DFT results

r²SCAN predicts that interstitial In near the interface of amorphous SiO₂ on amorphous InGaZnO₄ (model 2) (on the a-SiO₂ side, 0.6 Å from interface 1, bonds to O: 6 at charge +3, 6 at charge +1) (remark: one site in one model; a metastable level in HSE06; the same calculation in HSE06 missed its lab check) has an Et − Ev (+2/+1), a-InGaZnO₄ of 0.95 eV.

HISS gives O-site C with added H close to the a-HfO₂/a-InGaZnO₄ interface (within non-crystalline InGaZnO₄, 1.0 Å from interface no. 2) (remark: one site in one model; the glass itself may hold the carrier; the passivant doesn't stay bonded at the defect; includes a wider rearrangement of the stack; an unsure charge correction; the same calculation in HSE06 missed its lab check) an Et − Ev (+7/+5), a-InGaZnO₄ of 2.88 eV.

HISS predicts that Zn on Al's site near the interface of amorphous Al2O3 on amorphous InGaZnO4 (0.0 Å into the amorphous InGaZnO4 from interface 1, at a site bonded to 5 O) (remark: one site in one model; a metastable level in HSE06; involves a charge at which the stack's own anions bond to each other; the same calculation in HSE06 missed its lab check) has an Et − Ev (+1/0), a-InGaZnO₄ of 2.50 eV.